Simulation summary

HSE06@PBE gives monoclinic Ga3AlN4 [#8] (+2% (001) biaxial strain, out-of-plane dimension fixed) a calculated VBM–CBM gap of 3.09 eV. Measurements on Al0.25Ga0.75N (alloy, amorphous) find an optical gap of 4.1 eV (film, from transmission cutoff near 300 nm, UV-visible transmission). HSE06@PBE predicts that ZrSiO4 [P63mc] has a calculated VBM–CBM gap of 6.49 eV. Measurements on ZrSiO4 (amorphous) find a band gap of 6.0 eV. HSE06@PBE predicts that trigonal Ga3P2As [#156] (biaxial ε_∥ = -0.8%, (0001) plane) has a calculated VBM–CBM gap of 1.97 eV. PBE predicts that hexagonal CuIn2GeO6 [#187] has a calculated VBM–CBM gap of 0.00 eV. r2SCAN predicts that trigonal NbZr2O6 [#164] (biaxial ε_∥ = +1%, (11-20) plane) has a calculated VBM–CBM gap of 0.00 eV. revPBE predicts that C15 NbCr2 [#227] (+2% (111) biaxial strain, out-of-plane dimension fixed) has a calculated VBM–CBM gap of 0.00 eV. PBE predicts that trigonal CdHgSe2 [#156] (biaxial ε_∥ = -0.5%, (0001) plane) has a calculated VBM–CBM gap of 0.00 eV. PBEsol gives tetragonal PbZnSSe [#123] (at a pressure of 4 GPa) a calculated VBM–CBM gap of 0.00 eV. LDA gives monoclinic Ga5AlSb6 [#6] (remark: doubtful: the gap is so narrow that the bands may be crossed or inverted) a calculated VBM–CBM gap of 0.05 eV. PBEsol predicts that orthorhombic KLaSn2O6 [#38] (biaxial ε_∥ = -2%, (010) plane) has a calculated VBM–CBM gap of 1.08 eV. PBEsol gives monoclinic In3AlN4 [#6] (-1.5% uniaxial strain parallel to [010]) a calculated VBM–CBM gap of 0.29 eV. r2SCAN predicts that orthorhombic WSb2 [#58] has a calculated VBM–CBM gap of 0.00 eV. PBE predicts that In3Sb2As [C2221] has a calculated VBM–CBM gap of 0.00 eV. B3PW91 predicts that monoclinic Ga3AlAs3P [#6] has a calculated VBM–CBM gap of 2.08 eV. PBEsol gives HfMoSi [Pnma] (+2.25% shear strain between [010] and [001]) a calculated VBM–CBM gap of 0.00 eV. RPBE gives rhombohedral Pd3Ni4 [#166] (magnetic ordering: ferromagnetic) a calculated VBM–CBM gap of 0.00 eV.